First-principles data

- Co15GaB16 in #8: r²SCAN bulk modulus B 308 GPa
- ordered Hf0.5Zr0.5C in #123, (1 1 0) slab: r²SCAN (remark: on (110), O next to Hf, H to C) final-state energy for H2O dissociation onto adjacent sites (r2SCAN) -1.17 eV
- La4SnBi2 in #122: r2SCAN+rVV10 elongation of the equilibrium crystal shape 1, equilibrium crystal shape (ECS) flatness 1, average surface energy of the equilibrium crystal shape 0.96 J/m², E_f of a 5 nm nanoparticle -0.823 eV atom⁻¹, particle sphericity from the Wulff construction 0.99
- Na2Pt3Sb in #166: r²SCAN mass per unit volume 11.05 g/cc, formation energy with respect to competing phases -1 meV/atom, E_coh 4.13 eV atom⁻¹, total DOS at the Fermi energy 0.32 per eV per atom
- scheelite-type hafnium germanate: G0W0 with the Bethe-Salpeter equation (from r2SCAN) lowest direct exciton energy (G0W0+BSE) 6.45 eV, calculated Eb of the optical-gap exciton 0.59 eV
- Zr3Pt4 in #148: r²SCAN r²SCAN ΔE_ads(H) -0.63 eV
- LiZnCl3 in #2, spin polarization neglected: r2SCAN+rVV10 V/N 22.3 Å3/atom
- CoGa2Se4 in #164: r2SCAN+rVV10 exfoliation energy per unit area 16.3 meV Å⁻², exfoliation energy without dispersion correction 2.81 meV Å⁻²